Computed values

We ran BEEF-vdW on the (10-11) surface of Ir3Cu2 (R-3m) (9.2 Å film) and found that its work function is 5.3 eV.
We ran r2SCAN on Zr3PtPd2Zn3 (P31m) and found that its density of states within about 0.4 eV of the Fermi level is 0.662 states/eV per atom.
We ran HSE06 on the (10-10) surface of La3ZnIn2 (P-3m1) (14.1 Å film) and found that its theoretical band gap is 0.0 eV.
We ran PBEsol on Si substituting for Al (site 1 of 3) in FeAl6 (Cmcm) (1 in 24) and found that its substitution energy is 0.2 eV.
We ran r2SCAN on a neutral Si vacancy defect (site 1 of 3) in Ru6GeSi5 (Pmmm) (24-site supercell, all Δμ = 0 relative to the elemental phases) and found that its defect formation energy is 1.3 eV.
We ran PBEsol on a (001)-oriented FeSi-type CrGe surface (4.7 Å thick) and found that its surface energy is 1.4 J/m².
When a Mn atom occupying a Ni lattice site in WNiAl2 (Fm-3m) (Mn doping level: 25%) is calculated with SCAN+rVV10, the density of states within about 0.4 eV of the Fermi level is 0.691 states/eV per atom, the spin polarisation near the Fermi level is -4.74 % and the largest spin moment on one atom is 3.206 μB.
When a (10-10)-oriented Po surface (R-3m) (12.4 Å thick) is calculated with PBEsol, the surface energy is 0.3 J/m².
When the (100) surface of Pd8CuIn2 (C2/m) (6.7 Å film) is calculated with r2SCAN+SOC, the work function is 4.4 eV.
We ran r2SCAN on a neutral Pt-on-Y antisite in SrYPt2P2 (P-3m1) (supercell size: 24 atoms) and found that its density of states within about 0.4 eV of the Fermi level is 0.363 states/eV per atom.
We ran LDA on a (100)-oriented Rh4CoNi5 surface (C2/m) (12.8 Å thick) and found that its net moment is 0.7 μB per atom.
When a (010)-oriented Cs2WO2F4 surface (C2/m) (6.1 Å thick) is calculated with HISS, the ionization potential is 7.2 eV.
We ran PBEsol+D3 on a neutral Te vacancy defect (site 1 of 2) in ordered Cd0.8Hg0.2S0.6Te0.4 (Cm) (supercell size: 30 atoms) and found that its theoretical gap between filled and empty levels is 0.000 eV.
We ran PBEsol on BaMgBiH (P3m1) and found that its elastic Debye temperature is 220.2 K.
We ran HSE06 on a neutral Ga-on-In antisite (site 1 of 3) in Sc2In3GaN6 (P3m1) (supercell size: 36 atoms) and found that its theoretical widest gap near the Fermi level is 2.550 eV and its theoretical gap between filled and empty levels is 2.550 eV.
When Zn2YIn3Ge2N8 (C2) is calculated with TPSSh, the theoretical band gap is 1.4 eV.
When ordered Mg0.8Zn0.2Y (P4/mmm) is calculated with r2SCAN, the lattice constant a is 3.730 Å and the lattice constant c is 19.17 Å.
We ran PBEsol on a neutral Y-on-La antisite (site 3 of 3) in La7YCo3 (P3) (supercell size: 33 atoms) and found that its density of states within about 0.4 eV of the Fermi level is 1.177 states/eV per atom.
We ran r2SCAN on a Mg atom occupying a Cu lattice site (site 2 of 2) in Ni2Ag2Cu2Al9 (P3m1) (1 out of 6) and found that its density of states within about 0.4 eV of the Fermi level is 0.235 states/eV per atom.
When Sc3ZnAl3Si2 (P-62m) is calculated with PBEsol, the bulk modulus is 100 GPa.
We ran PBEsol on Zr2TiN2 (C2/m) and found that its energy of formation is -1.6 eV per atom.
We ran r2SCAN on a neutral Se vacancy defect (next to 1 Cd and 3 Mg) in Mg2Cd4S3Se3 (P3m1) (supercell size: 48 atoms) and found that its mean outward shift of the defect site's first shell of neighbours is -0.293 Å and its largest shift of a host atom is 0.964 Å.
When Hf2NbMn3 (P4/mmm) is calculated with LDA, the net moment is 0.2 μB per atom.
When a (001)-oriented V3Ru surface (Cmcm) (10.4 Å thick) is calculated with r2SCAN, the mean distance to the nearest neighbour is 2.522 Å, the distance between the film's outermost nuclei is 8.327 Å and the shortest distance between two atoms is 2.509 Å.
We ran r2SCAN+rVV10 on a Ru atom occupying a Pt lattice site in sudovikovite (PtSe2) (1 out of 9) and found that its lattice constant a is 3.741 Å, its lattice constant c is 5.067 Å, its mean distance from the doped site to its 6 nearest neighbours is 2.481 Å and its change in volume per atom is -3.487 %.
When a neutral Sc vacancy defect (site 5 of 5) in MgSc14Hf (P4/mmm) (supercell size: 32 atoms) is calculated with BEEF-vdW, the density of states within about 0.4 eV of the Fermi level is 1.783 states/eV per atom.
We ran LDA on a neutral Te vacancy defect in CuTe2Se2 (P-1) (30-site supercell, all Δμ = 0 relative to the elemental phases) (remark: doubtful: it includes the strain energy of another functional's geometry) and found that its defect formation energy is 0.8 eV.
When the (11-20) surface of InCrO2 (R-3m) (6.0 Å film) is calculated with r2SCAN, the ionization potential is 4.0 eV.
When a (110)-oriented Ba3Mg2 surface (P4/mmm) (9.1 Å thick) is calculated with r2SCAN+SOC, the theoretical band gap is 0.0 eV.
When a Bi atom occupying an As lattice site (site 3 of 3) in ordered In0.125Ga0.875P0.25As0.75 (Cmm2) (1 out of 12) is calculated with r2SCAN, the lattice constant a is 8.077 Å, the lattice constant b is 8.080 Å, the lattice constant c is 11.40 Å, the mean distance from the doped site to its 4 nearest neighbours is 2.638 Å and the change in volume per atom is 2.175 %.
When the (010) surface of CoPS (P21/c) (10.7 Å film) is calculated with HSE06, the theoretical band gap is 1.0 eV. In the lab, bulk CoPS (pyrite-type derivative, tetragonal) shows a band gap of 0.4 eV (298 K).
We ran HSE06 on F substituting for C (6-fold site) in Nb2VCN2 (P3m1) (1 in 8) and found that its substitution energy is -1.1 eV.